- orthorhombic Sr₂Sn(001) covered by tetragonal Rb₂CaH₄(001): r²SCAN+rVV10 work of separation 0.435 J/m², shortest distance across 2.49 Å, interface dipole -1.24 eV
- C2/m NbSb2(001) on F-43m SiC(111)B, fit 2: r²SCAN+rVV10 (remark: this method failed a lab check: work of separation) work of separation 3.33 J/m²
- chalcopyrite MgSnP₂: r2SCAN volume 25.0 Å³ per atom
- fcc Ag(110) covered by trigonal Ta₂C(011̄1), coincidence cell 3: r²SCAN+rVV10 work of separation 2.30 J/m², shortest distance across 2.29 Å, contact potential 0.292 eV
- InSe(0001) (P6̄m2) covered by hexagonal NbSe₂(0001): r²SCAN+rVV10 shortest distance across 3.52 Å, interface dipole 0.249 eV
- antifluorite K₂Te(111) covered by hexagonal Zn(0001): r²SCAN+rVV10 (remark: this method failed a lab check: work of separation) work of separation 0.350 J/m²
- defect chalcopyrite ZnAl₂Te₄(100) covered by tetragonal ZrH₂(101): r²SCAN+rVV10 (remark: this method failed a lab check: work of separation) work of separation 0.531 J/m²
- Fd-3m C(100) on P21/c TaON(100): r²SCAN+rVV10 with HSE06 band edges valence offset (film less substrate) 1.63 eV, conduction offset (film less substrate) 3.86 eV
- 6H SiC(0001)B on P63/mmc MoS2(0001): r²SCAN+rVV10 with HSE06 band edges valence offset (film less substrate) -0.163 eV, conduction offset (film less substrate) 1.30 eV
- Cmcm NbB(111) on Pnma IrGe(011): r²SCAN+rVV10 work of separation 3.58 J/m², shortest distance across 2.23 Å, contact potential -0.591 eV
- hexagonal MoSe₂(0001) covered by orthorhombic Ca₃GeO(110): r²SCAN+rVV10 work of separation 0.679 J/m², shortest distance across 2.72 Å, interface dipole -1.57 eV
- P4/nmm CaHI(001) on Pm-3m BaSnO3(100), fit 3: r²SCAN+rVV10 work of separation 0.300 J/m², shortest distance across 3.39 Å, interface dipole -0.212 eV